Calculated properties

Q: What does r2SCAN-D4//ωB97X-D3(BJ) give for the product complex of the gas-phase ligand exchange ZrF4 + Al(CH3)3 → Zr(CH3)F3 + Al(CH3)2F (singlet) (remark: not checked against measurements)?
A: The enthalpy at 298 K relative to the separated reactants is -130.9 kJ/mol.

Q: What does r2SCAN-D4//ωB97X-D3(BJ) give for the gas-phase MoBr4 + AlH3 ligand-exchange product complex before dissociation into MoHBr3 and AlH2Br (triplet multiplicity) (remark: not checked against measurements)?
A: The enthalpy at 298 K relative to the separated reactants is -148.9 kJ/mol.

Task: estimate the ωB97M-V//ωB97X-D3(BJ) result for the association complex formed by Ta(CH3)3Cl2 and Si2H6 in the gas phase before they exchange ligands to yield TaH(CH3)2Cl2 and CH3SiH2SiH3 (2S+1 = 1) (remark: not checked against measurements).
Answer: enthalpy at 298 K relative to the separated reactants -9.2 kJ/mol

Task: estimate the PBE0-D3(BJ)//ωB97X-D3(BJ) result for the reactant complex of the gas-phase oxygen transfer Ni(CO)3 + N2O → NiO(CO)3 + N2 (2S+1 = 1) (remark: not checked against measurements).
Answer: enthalpy at 298 K relative to the separated reactants -19.4 kJ/mol